[GAM] SnIn2ZnN4 (Pmm2, orthorhombic): bulk modulus K = 109 GPa
[SevenNet-l3i5 (machine-learned potential)] Ni5Cr (P-62m, hexagonal): bulk modulus K = 236 GPa
[DFT-PBEsol] CoCd3O4 (Pm-3m, cubic) (remark: not the ground state): bulk modulus K = 156 GPa
[DFT-PBEsol] NbTa7C4 (P3m1, trigonal): bulk modulus K = 267 GPa
[WC] Na (elemental sodium) (Im-3m, cubic): bulk modulus K = 9 GPa; vs expt.: bulk modulus 6.2 GPa (298 K)
[DFT-PBEsol] Ag2In2S3O (Pm): bulk modulus K = 51 GPa
[MACE-MPA-0 (machine-learned potential)] AlTi2RhCu2 (I4/mmm, tetragonal): bulk modulus K = 142 GPa
[DFT-PBEsol] CoWTi2 (Cmmm, orthorhombic): bulk modulus K = 198 GPa
[PET-OMat-S (machine-learned potential)] Al6NiRh5 (Immm, orthorhombic): bulk modulus K = 182 GPa
[DFT-PBEsol] Cd3SSeTe (Cc, monoclinic): bulk modulus K = 49 GPa
[DFT-PBEsol] AgYSSe (P2_1, monoclinic): bulk modulus K = 64 GPa
[DFT-PBEsol] Sc5As3Se3 (Pmm2): bulk modulus K = 27 GPa